ωB97X-D3(BJ) gives the transition state for the gas-phase protolysis reaction Sn(CH₃)₃(OH) + H₂O → Sn(CH₃)₂(OH)₂ + CH₄ (singlet path) an interatomic distance R(Sn-C) of the cleaving bond of 2.48 Å, a Sn–C Mayer BO (bond being broken) of 0.56, an interatomic distance R(H-O) of the cleaving bond of 1.16 Å, a H–O Mayer BO (bond being broken) of 0.53, an incipient Sn–O bond distance of 2.20 Å and a Mayer bond order between the bond-forming Sn and O atoms of 0.48.